## wurtzite AlN (space group P63mc), Ca on Al's site next to Zr on Al's site, charge -1, spin 1/2, about Cs symmetry, nucleus: N with 2 Al at 1.81 Å, 1 Zr at 2.09 Å and 1 Ca at 2.21 Å, 2.09 Å from the atom with the most spin
PBEsol on HSE06 geometries results
a_iso(¹⁴N): -0.12 MHz
¹⁴N dipolar HFCC A_dip (A∥ = A_iso + 2A_dip): 1.70 MHz
¹⁴N nuclear quadrupole coupling constant: -0.93 MHz
Voronoi spin population of the atom: 0.051 electrons

## wurtzite GaN (space group P63mc), Li on Ga's site next to P on N's site, charge -1, spin 1/2, about C3v symmetry, nucleus: N with 4 Ga at 1.95 to 1.96 Å, 3.4 Å from the atom with the most spin, mean of 3 alike
DD-PBE0 on HSE06 geometries results
a_iso(¹⁴N): 4.75 MHz
¹⁴N dipolar HFCC A_dip (A∥ = A_iso + 2A_dip): 1.77 MHz
¹⁴N nuclear quadrupole coupling constant: 0.25 MHz
Voronoi spin population of the atom: 0.033 electrons

## β-silicon nitride, rhodium on the silicon site, charge -2, spin 3/2, about Cs symmetry, nucleus: N with 3 Si at 1.70 to 1.75 Å, 4.53 Å from the atom with the most spin, mean of 2 alike
HSE06 hybrid DFT results
a_iso(¹⁴N): 1.32 MHz
¹⁴N dipolar HFCC A_dip (A∥ = A_iso + 2A_dip): 0.14 MHz
¹⁴N nuclear quadrupole coupling constant: -2.05 MHz
η: 0.32
Voronoi spin population of the atom: 0.007 electrons
Ns↑ − Ns↓ in the atom's PAW sphere: 0.001 electrons

## h-BN (space group P63/mmc), Be on B's site next to Be on B's site, at the measured lattice, charge 0, spin 1, about C1 symmetry, nucleus: N with 1 B at 1.42 Å and 2 Be at 1.59 to 1.60 Å, with the most spin
PBEsol on HSE06 geometries results
a_iso(¹⁴N): 6.03 MHz
¹⁴N dipolar HFCC A_dip (A∥ = A_iso + 2A_dip): 14.0 MHz
¹⁴N nuclear quadrupole coupling constant: 4.57 MHz
Voronoi spin population of the atom: 0.586 electrons